Computed values

| crystal | space group | case | theory | remark | log₁₀ solubility of Br (Br/host atomic ratio) at 100 °C | log₁₀ solubility of Br (Br/host atomic ratio) at 400 °C | log₁₀ solubility of Br (Br/host atomic ratio) at 800 °C |
|---|---|---|---|---|---|---|---|
| TiAlN2 | I41/amd | interstitial Br, Br takes a site of N and pushes that atom out, under 1 bar each of HBr and H2, if no compound forms | RPBE on rescaled r²SCAN geometries | not checked against measurements; the small cell strains the interstitial, raising its energy | -141.1 | -80.6 | -52.5 |
| TaN | P-62m | interstitial Br, Br takes a site of N and pushes that atom out, under 1 bar each of HBr and H2, if no compound forms | r²SCAN+rVV10 on rescaled r²SCAN geometries | not checked against measurements; the small cell strains the interstitial, raising its energy | -134.0 | -76.9 | -50.3 |
| Ta | Im-3m | Br trapped at a vacancy, vacancies in equilibrium, under 1 bar of Br2, if no compound forms | RPBE on rescaled r²SCAN geometries | not checked against measurements | -35.6 | -21.0 | -14.2 |
| RhAl | Pm-3m | Br_i center, under 1 bar each of HBr and H2, if no compound forms | r2SCAN | not checked against measurements; the small cell strains the interstitial, raising its energy | -140.4 | -80.0 | -51.8 |